Calculated properties

Crystal; Space group; Case; Functional; Remark; Result
orthorhombic zirconium oxide (ZrO2); Pca2_1, No. 29; interstitial As, in the growth that favours it most, with chemical potentials relative to the elements of 0 eV for As; r²SCAN with HSE06 band edges; "a lower state may be missing; the guest may have taken a host atom's site; not checked against measurements"; E_form at the VBM (q = -3) 17.84 eV
monoclinic Al7BN8; Cm, No. 8; substitutional Sn impurity at the B site, an ordered alloy, in the growth that favours it most, with chemical potentials relative to the elements of 0 eV for Sn and -1.72 eV for B; r²SCAN with HSE06 band edges; "the host itself is unstable; the chemical potentials are unsure; not converged with the cell's size; not checked against measurements"; "E_form at the VBM (q = +1) -3.05 eV; E_form at the VBM (q = 0) 1.04 eV; E_form at the VBM (q = -1) 4.72 eV; ΔH_f (E_F = E_VBM + E_g/2) -0.50 eV"
rhombohedral yttrium oxide fluoride; -; substitutional P impurity at the O site, with the pure elements as reservoirs; HSE06; "an unsure finite-size correction; not checked against measurements"; E_form at the VBM (q = +5) -6.58 eV
α-GeTe; R3m; Si on Te's site, in the growth that favours it most, with chemical potentials relative to the elements of -0.11 eV for Si and -0.08 eV for Te; r²SCAN+rVV10 with HSE06 band edges; not checked against measurements; "E_form at the VBM (q = -2) 1.81 eV; ΔH_f (E_F = E_VBM + E_g/2) 1.09 eV"
cubic indium monophosphide; F-43m, No. 216; substitutional Si impurity at the In site, in the growth that favours it most, with chemical potentials relative to the elements of 0 eV for Si and -0.36 eV for In; r²SCAN+rVV10 with HSE06 band edges + a hydrogenic model with r²SCAN's band mass; not checked against measurements; E_form at the VBM (q = 0) 0.83 eV
zinc-blende aluminium arsenide; -; substitutional Au impurity at the Al site, in the growth that favours it most, with chemical potentials relative to the elements of 0 eV for Au and -1.17 eV for Al; r²SCAN with HSE06 band edges; not checked against measurements; "E_form at the VBM (q = 0) 1.75 eV; E_form at the VBM (q = -1) 2.67 eV; E_form at the VBM (q = -2) 4.14 eV; ΔH_f (E_F = E_VBM + E_g/2) 1.62 eV"
wurtzite indium mononitride; -; interstitial Ru, with chemical potentials relative to the elements of -0.97 eV for Ru; r²SCAN with HSE06 band edges; "an unsure finite-size correction; a lower state may be missing; not checked against measurements"; "E_form at the VBM (q = +4) 2.75 eV; E_form at the VBM (q = +3) 2.79 eV; E_form at the VBM (q = +2) 3.23 eV; ΔH_f (E_F = E_VBM + E_g/2) 3.81 eV"
tetragonal rutile tin(IV) oxide; -; substitutional B impurity at the O site, in the growth that favours it most, with chemical potentials relative to the elements of -2.24 eV for B and -2.81 eV for O; r²SCAN with HSE06 band edges; not checked against measurements; E_form at the VBM (q = +3) -4.51 eV